HISS run on Sc₃As₂S (space group Immm), under an applied pressure of 20 GPa (remark: without LO-TO splitting) finished: maximum zone-center phonon frequency (no LO-TO splitting) = 383 cm^-1